Computed values

an antiparallel bilayer of PtSe2 on HfSe2 midway between AbC AcB and AbC BaC stacking, sites lettered from the bottom, anions in capitals, strained to a common lattice; HSE06-D3(BJ) on r2SCAN+rVV10 geometries (remark: not checked against measurements); electrostatic potential offset between vacuum plateaus (top minus bottom) -58.8 mV